Task: estimate the transition-state theory on rev-vdW-DF2//r2SCAN+rVV10 result for the reaction N2H4(g) → N2H3* + H* (dissociative adsorption; N2H3 goes to the Ga atom and H to the N atom) at two bonded surface atoms (bare Ga and bare N) on pristine (11-20) facet of GaN (lateral cell size 1.14 nm²) (remark: r2SCAN+rVV10 missed its lab check on barriers).
Answer: base-10 logarithm of the forward reaction rate (s⁻¹ per vacant site) for the gaseous reactant at 1 Torr and 700 °C 3.8, base-10 logarithm of the forward reaction rate (s⁻¹ per vacant site) for the gaseous reactant at 1 Torr and 900 °C 3.6, base-10 logarithm of the forward reaction rate (s⁻¹ per vacant site) for the gaseous reactant at 1 Torr and 1100 °C 3.4, decadic logarithm of the unimolecular rate constant (s⁻¹) for reaction of the adsorbed complex at 700 °C 6.3, decadic logarithm of the unimolecular rate constant (s⁻¹) for reaction of the adsorbed complex at 900 °C 7.7 and decadic logarithm of the unimolecular rate constant (s⁻¹) for reaction of the adsorbed complex at 1100 °C 8.7

Q: What does transition-state theory on r2SCAN+rVV10 give for the etch step (*O)3SiBr + HF(g) → (*O)3SiF + HBr(g) (HF replacing Br) on α-cristobalite SiO2(101) with 4.9 single silanols per nm² (1.63 nm² cell) (remark: this method missed its lab check on barriers)?
A: The base-10 logarithm of the reaction rate in s⁻¹ per unoccupied site, starting from the gaseous reactant at 1 Torr and 25 °C is -14.4, the base-10 logarithm of the reaction rate in s⁻¹ per unoccupied site, starting from the gaseous reactant at 1 Torr and 250 °C is -7.2, the base-10 logarithm of the reaction rate in s⁻¹ per unoccupied site, starting from the gaseous reactant at 1 Torr and 600 °C is -3.3, the decadic logarithm of the barrier-crossing rate constant in s⁻¹ from the adsorbed state at 25 °C is -12.9, the decadic logarithm of the barrier-crossing rate constant in s⁻¹ from the adsorbed state at 250 °C is -2.0 and the decadic logarithm of the barrier-crossing rate constant in s⁻¹ from the adsorbed state at 600 °C is 3.8.

Q: What does transition-state theory on rev-vdW-DF2//r2SCAN+rVV10 give for the etch step (*Si)2(*SiF)SiF + HF(g) → (*Si)2SiF2 + *SiHF (HF breaking the Si-Si dimer bond; biaxially strained by -2%) on Si(100)-(2×1), with one F on each dimer atom (1.14 nm² cell) (remark: r2SCAN+rVV10 missed its lab check on barriers)?
A: The base-10 logarithm of the reaction rate in s⁻¹ per unoccupied site, starting from the gaseous reactant at 1 Torr and 25 °C is -15.5, the base-10 logarithm of the reaction rate in s⁻¹ per unoccupied site, starting from the gaseous reactant at 1 Torr and 250 °C is -7.6, the base-10 logarithm of the reaction rate in s⁻¹ per unoccupied site, starting from the gaseous reactant at 1 Torr and 600 °C is -3.3, the decadic logarithm of the barrier-crossing rate constant in s⁻¹ from the adsorbed state at 25 °C is -11.0, the decadic logarithm of the barrier-crossing rate constant in s⁻¹ from the adsorbed state at 250 °C is -1.0 and the decadic logarithm of the barrier-crossing rate constant in s⁻¹ from the adsorbed state at 600 °C is 4.3.

Task: estimate the transition-state theory on rev-vdW-DF2//r2SCAN+rVV10 result for the etch step (*NH)2(*O)SiF + HF(g) → (*NH)(*O)SiF2 + *NH2 (HF breaking the Si-N back bond) on Si2N2O (amorphous, surface groups per nm²: 1.7 NH2, 3.4 OH, 3.4 NH) (cleaving the 1.71 Å bond of the Si initially bound to F, O, N and N at 1.59, 1.64, 1.69 and 1.71 Å, respectively, 1.18 nm² slab cell) (remark: r2SCAN+rVV10 missed its lab check on barriers; its edge-sharing tetrahedra may be unusually reactive; one patch of a glass that a learned potential made; one site of one small amorphous model; the surface is metastable, as it has a lower form).
Answer: base-10 logarithm of the reaction rate in s⁻¹ per unoccupied site, starting from the gaseous reactant at 1 Torr and 250 °C -0.7, base-10 logarithm of the reaction rate in s⁻¹ per unoccupied site, starting from the gaseous reactant at 1 Torr and 600 °C 0.5, decadic logarithm of the barrier-crossing rate constant in s⁻¹ from the adsorbed state at 25 °C -2.9, decadic logarithm of the barrier-crossing rate constant in s⁻¹ from the adsorbed state at 250 °C 3.5 and decadic logarithm of the barrier-crossing rate constant in s⁻¹ from the adsorbed state at 600 °C 6.9

Task: estimate the transition-state theory on rev-vdW-DF2//r2SCAN+rVV10 result for the reaction GeH4(g) → GeH3* + H* (dissociative adsorption) at the two atoms of one dimer (bare Si and bare Si) on clean Si(001)-2x1, one Ga in the nearest non-bonded like site of the top layer (lateral cell area of 2.36 nm²) (remark: r2SCAN+rVV10 missed its lab check on barriers).
Answer: log₁₀ of the rate of crossing the barrier from the gas, per free site, in s⁻¹, at p = 1 Torr and T = 400 °C 2.2, log₁₀ of the rate of crossing the barrier from the gas, per free site, in s⁻¹, at p = 1 Torr and T = 600 °C 2.4, log₁₀ of the rate of crossing the barrier from the gas, per free site, in s⁻¹, at p = 1 Torr and T = 800 °C 2.6, log₁₀ of the rate of crossing the barrier from the gas, per free site, in s⁻¹, at p = 1 Torr and T = 1000 °C 2.7, log k (base 10, s⁻¹) referenced to the adsorbed state, T = 400 °C 8.4 and log k (base 10, s⁻¹) referenced to the adsorbed state, T = 600 °C 9.1

Task: estimate the transition-state theory on r2SCAN+rVV10 result for the reaction GeH4(g) → GeH3* + H* (dissociative adsorption) at the two atoms of one dimer (bare Si and bare Si) on clean Si0.5Ge0.5(001)-(2×1) surface, pseudomorphically strained to Si (−2.0% strain) (lateral cell area of 2.36 nm²) (remark: this method missed its lab check on barriers; one random arrangement of the alloy).
Answer: log₁₀ of the rate of crossing the barrier from the gas, per free site, in s⁻¹, at p = 1 Torr and T = 400 °C 2.6, log₁₀ of the rate of crossing the barrier from the gas, per free site, in s⁻¹, at p = 1 Torr and T = 600 °C 2.7, log₁₀ of the rate of crossing the barrier from the gas, per free site, in s⁻¹, at p = 1 Torr and T = 800 °C 2.8, log₁₀ of the rate of crossing the barrier from the gas, per free site, in s⁻¹, at p = 1 Torr and T = 1000 °C 3.0, log k (base 10, s⁻¹) referenced to the adsorbed state, T = 400 °C 8.6 and log k (base 10, s⁻¹) referenced to the adsorbed state, T = 600 °C 9.5

Task: estimate the transition-state theory on HSE06-D3(BJ)//r2SCAN+rVV10 result for the reaction O-SnMe3* + H2O → O-SnMe2(OH)* + CH4 (co-reactant's ligand exchange; following O-H* + SnMe4 → O-SnMe3* + CH4; the grafted Sn is bonded to one O of the surface) on a-InGaZnO4 surface, OH coverage 6.9 nm⁻² (lateral cell area of 1.16 nm²) (remark: r2SCAN+rVV10 missed its lab check on barriers; a lower path may exist; one patch of a glass that a learned potential made).
Answer: log₁₀ of the rate of crossing the barrier from the gas, per free site, in s⁻¹, at p = 1 Torr and T = 100 °C -9.8, log₁₀ of the rate of crossing the barrier from the gas, per free site, in s⁻¹, at p = 1 Torr and T = 200 °C -7.4, log₁₀ of the rate of crossing the barrier from the gas, per free site, in s⁻¹, at p = 1 Torr and T = 300 °C -5.8, log₁₀ of the rate of crossing the barrier from the gas, per free site, in s⁻¹, at p = 1 Torr and T = 400 °C -4.6, log k (base 10, s⁻¹) referenced to the adsorbed state, T = 100 °C -7.6 and log k (base 10, s⁻¹) referenced to the adsorbed state, T = 200 °C -3.4

Task: estimate the transition-state theory on ωB97M-V//r2SCAN+rVV10 result for the reaction SiHCl3(g) → SiCl3* + H* (dissociative adsorption) at two neighbouring top atoms (bare Si and bare Si) on otherwise H-covered 4H-SiC(0001) (0.98 nm² cell) (remark: r2SCAN+rVV10 missed its lab check on barriers; a barrierless path may exist; a spin crossing wasn't calculated; its electronic state is in doubt).
Answer: log₁₀ of the rate of crossing the barrier from the gas, per free site, in s⁻¹, at p = 1 Torr and T = 1100 °C 2.9, log₁₀ of the rate of crossing the barrier from the gas, per free site, in s⁻¹, at p = 1 Torr and T = 1350 °C 2.9, log₁₀ of the rate of crossing the barrier from the gas, per free site, in s⁻¹, at p = 1 Torr and T = 1600 °C 2.9 and log k (base 10, s⁻¹) referenced to the adsorbed state, T = 1100 °C 12.2

Task: estimate the transition-state theory on RPBE//r2SCAN+rVV10 result for the etch step (*Ge)SiHF2 + HF(g) → *GeH + SiHF3(g) (HF breaking the last Si-Ge back bond) on Ge(111), with one H on each top Ge atom (1.25 nm² cell) (remark: r2SCAN+rVV10 missed its lab check on barriers).
Answer: base-10 logarithm of the reaction rate in s⁻¹ per unoccupied site, starting from the gaseous reactant at 1 Torr and 25 °C -19.9, base-10 logarithm of the reaction rate in s⁻¹ per unoccupied site, starting from the gaseous reactant at 1 Torr and 250 °C -10.3 and base-10 logarithm of the reaction rate in s⁻¹ per unoccupied site, starting from the gaseous reactant at 1 Torr and 600 °C -5.0

Q: What does transition-state theory on HSE06-D3(BJ)//r2SCAN+rVV10 give for the ligand transfer F* + BCl3 → Cl* + BFCl2, which hands Cl to a top Al atom (originally bonded to 2 O and 2 F) on am-Al2O3 with 7.2 F per nm² of surface (A = 1.11 nm² per surface cell) (remark: r2SCAN+rVV10 missed its lab check on barriers; a barrierless path may exist; a lower path may exist; one patch of a glass that a learned potential made; the surface is metastable, as it has a lower form)?
A: The log10 of the rate per vacant site in s⁻¹ for barrier crossing from the gas phase, 1 Torr and 150 °C is 4.3, the log10 of the rate per vacant site in s⁻¹ for barrier crossing from the gas phase, 1 Torr and 250 °C is 3.8, the log10 of the rate per vacant site in s⁻¹ for barrier crossing from the gas phase, 1 Torr and 350 °C is 3.4, the common logarithm of the elementary-step rate constant in s⁻¹ at 150 °C, referenced to the adsorbed state is 9.3, the common logarithm of the elementary-step rate constant in s⁻¹ at 250 °C, referenced to the adsorbed state is 9.8 and the common logarithm of the elementary-step rate constant in s⁻¹ at 350 °C, referenced to the adsorbed state is 10.2.

Q: What does transition-state theory on r2SCAN+rVV10 give for the ligand transfer F* + Zn(C2H5)2 → C2H5* + ZnF(C2H5), which hands C2H5 to a top Hf atom (originally bonded to 5 F and 3 O) on fluorinated monoclinic HfO2(-111), with 18.3 F per nm² (1.31 nm² cell) (remark: this method missed its lab check on barriers; a higher saddle may lie on the way; the products lie above the transition state; the starting site has a lower form; the surface is metastable, as it has a lower form)?
A: The log10 of the rate per vacant site in s⁻¹ for barrier crossing from the gas phase, 1 Torr and 150 °C is 4.3, the log10 of the rate per vacant site in s⁻¹ for barrier crossing from the gas phase, 1 Torr and 250 °C is 3.6, the log10 of the rate per vacant site in s⁻¹ for barrier crossing from the gas phase, 1 Torr and 350 °C is 3.2, the common logarithm of the elementary-step rate constant in s⁻¹ at 150 °C, referenced to the adsorbed state is 10.1, the common logarithm of the elementary-step rate constant in s⁻¹ at 250 °C, referenced to the adsorbed state is 10.6 and the common logarithm of the elementary-step rate constant in s⁻¹ at 350 °C, referenced to the adsorbed state is 10.9.

Q: What does transition-state theory on rev-vdW-DF2//r2SCAN+rVV10 give for the ligand transfer O* + CCl4 → O-CCl3* + Cl*, which hands Cl to a top Zn atom (originally bonded to 3 O) on bare wurtzite ZnO(10-10) (1.34 nm² cell) (remark: not checked against measurements)?
A: The log10 of the rate per vacant site in s⁻¹ for barrier crossing from the gas phase, 1 Torr and 150 °C is 0.1, the log10 of the rate per vacant site in s⁻¹ for barrier crossing from the gas phase, 1 Torr and 250 °C is 0.5, the log10 of the rate per vacant site in s⁻¹ for barrier crossing from the gas phase, 1 Torr and 350 °C is 0.8, the common logarithm of the elementary-step rate constant in s⁻¹ at 150 °C, referenced to the adsorbed state is 4.2, the common logarithm of the elementary-step rate constant in s⁻¹ at 250 °C, referenced to the adsorbed state is 5.9 and the common logarithm of the elementary-step rate constant in s⁻¹ at 350 °C, referenced to the adsorbed state is 7.0.

Task: estimate the transition-state theory on HSE06-D3(BJ)//r2SCAN+rVV10 with a CCSD(T) cluster correction result for the etch step (*N)2(*NH)SiF + H2S(g) → (*N)2SiF(SH)···*NH2 (H2S adding across the Si-N back bond (to *NH)) on β-Si3N4(0001) with 6.0 NH2 and 6.0 NH per nm² (1.50 nm² cell) (remark: r2SCAN+rVV10 missed its lab check on barriers).
Answer: base-10 logarithm of the reaction rate in s⁻¹ per unoccupied site, starting from the gaseous reactant at 1 Torr and 25 °C -20.9, base-10 logarithm of the reaction rate in s⁻¹ per unoccupied site, starting from the gaseous reactant at 1 Torr and 250 °C -11.3, base-10 logarithm of the reaction rate in s⁻¹ per unoccupied site, starting from the gaseous reactant at 1 Torr and 600 °C -6.1, decadic logarithm of the barrier-crossing rate constant in s⁻¹ from the adsorbed state at 25 °C -15.7, decadic logarithm of the barrier-crossing rate constant in s⁻¹ from the adsorbed state at 250 °C -4.4 and decadic logarithm of the barrier-crossing rate constant in s⁻¹ from the adsorbed state at 600 °C 1.6

Q: What does transition-state theory on ωB97M-V//r2SCAN+rVV10 give for the reaction NH3(g) → NH2* + H* (dissociative adsorption; NH2 goes to the Al atom and H to the N atom) at two bonded surface atoms (bare Al and bare N) on unpassivated clean AlN(11-20) surface (lateral cell area of 1.07 nm²) (remark: r2SCAN+rVV10 missed its lab check on barriers)?
A: The log₁₀ of the rate of crossing the barrier from the gas, per free site, in s⁻¹, at p = 1 Torr and T = 1100 °C is 4.6, the log₁₀ of the rate of crossing the barrier from the gas, per free site, in s⁻¹, at p = 1 Torr and T = 1350 °C is 4.4, the log₁₀ of the rate of crossing the barrier from the gas, per free site, in s⁻¹, at p = 1 Torr and T = 1600 °C is 4.2, the log k (base 10, s⁻¹) referenced to the adsorbed state, T = 1100 °C is 8.7, the log k (base 10, s⁻¹) referenced to the adsorbed state, T = 1350 °C is 9.5 and the log k (base 10, s⁻¹) referenced to the adsorbed state, T = 1600 °C is 10.0.

Task: estimate the transition-state theory on r2SCAN+rVV10 result for the etch step CF3I(g) → CF3 (on 1 O and 2 Sr) + I (on 2 Sr) (CF3I breaking its C-I bond) on adsorbate-free, SrO-terminated (001) slab of tetragonal SrTiO3 (A = 1.21 nm² per surface cell) (remark: not checked against measurements).
Answer: log10 of the rate per vacant site in s⁻¹ for barrier crossing from the gas phase, 1 Torr and 250 °C -5.9, log10 of the rate per vacant site in s⁻¹ for barrier crossing from the gas phase, 1 Torr and 600 °C -2.6, common logarithm of the elementary-step rate constant in s⁻¹ at 25 °C, referenced to the adsorbed state -15.5, common logarithm of the elementary-step rate constant in s⁻¹ at 250 °C, referenced to the adsorbed state -3.3 and common logarithm of the elementary-step rate constant in s⁻¹ at 600 °C, referenced to the adsorbed state 3.2